[PET-MAD corrected by r²SCAN, by classical dynamics at 300 K] BeV2O6 (space group C2/c): linear thermal expansion coefficient at 300 K from molecular dynamics with a DFT-corrected potential = 63.9 ppm/°C
[PET-MAD corrected by r²SCAN, by classical dynamics at 300 K] NeSi₃O₆ (space group #166), temperature: 1200: linear thermal expansion coefficient at 300 K from molecular dynamics with a DFT-corrected potential = 8.7 ppm/°C
[PET-MAD corrected by r²SCAN+U, by classical dynamics at 300 K] Nb₄Co₂O₁₃ (space group #12), temperature: 1200: linear thermal expansion coefficient at 300 K from molecular dynamics with a DFT-corrected potential = 3.8 ppm/°C
[PET-OMat corrected by r²SCAN, by classical dynamics at 300 K] TiUO₅ (space group #15), temperature: 1200: linear thermal expansion coefficient at 300 K from molecular dynamics with a DFT-corrected potential = 6.7 ppm/°C
[PET-OMat corrected by r²SCAN, by classical dynamics at 300 K] TaSmO₄ (space group #13), temperature: 1200: linear thermal expansion coefficient at 300 K from molecular dynamics with a DFT-corrected potential = 9.0 ppm/°C
[PET-OMat corrected by r²SCAN, by classical dynamics at 300 K] TbCuO2 (space group P63/mmc), temperature: 1200: linear thermal expansion coefficient at 300 K from molecular dynamics with a DFT-corrected potential = 4.1 ppm/°C
[PET-MAD corrected by r²SCAN, by classical dynamics at 300 K] double perovskite La₂LiSbO₆: linear thermal expansion coefficient at 300 K from molecular dynamics with a DFT-corrected potential = 13.8 ppm/°C
[PET-MAD corrected by r²SCAN, by classical dynamics at 300 K] TaTlO₃ (space group #227): linear thermal expansion coefficient at 300 K from molecular dynamics with a DFT-corrected potential = 8.4 ppm/°C
[PET-MAD corrected by r²SCAN, by classical dynamics at 300 K] GeTa₄O₁₂ (space group #82), temperature: 1200: linear thermal expansion coefficient at 300 K from molecular dynamics with a DFT-corrected potential = 4.2 ppm/°C
[PET-MAD corrected by r²SCAN, by classical dynamics at 300 K] W₂ScCuO₈ (space group #2), temperature: 1200: linear thermal expansion coefficient at 300 K from molecular dynamics with a DFT-corrected potential = 7.6 ppm/°C
[PET-OMat corrected by r²SCAN, by classical dynamics at 300 K] V₃AcSm₂O₁₂ (space group #141), temperature: 1200: linear thermal expansion coefficient at 300 K from molecular dynamics with a DFT-corrected potential = 5.1 ppm/°C
[PET-OMat corrected by r²SCAN, by classical dynamics at 300 K] SmAsO4 (space group I41/amd), temperature: 1200: linear thermal expansion coefficient at 300 K from molecular dynamics with a DFT-corrected potential = 5.3 ppm/°C
[PET-OMat corrected by r²SCAN, by classical dynamics at 300 K] ReNd₂O₅ (space group #87): linear thermal expansion coefficient at 300 K from molecular dynamics with a DFT-corrected potential = 10.3 ppm/°C
[PET-MAD corrected by r²SCAN, by classical dynamics at 300 K] SrHfSiO5 (space group C2/c), temperature: 1200: linear thermal expansion coefficient at 300 K from molecular dynamics with a DFT-corrected potential = 6.2 ppm/°C